According to DD-RSH-CAM, cubic osmium ditelluride (OsTe₂) (space group Pa3̄) (at the HSE06 geometry) has a calculated smallest direct gap of 0.64 eV. According to HSE06+D3, orthorhombic Bi₂PbS₄ (space group Pnma) has a calculated smallest direct gap of 1.68 eV.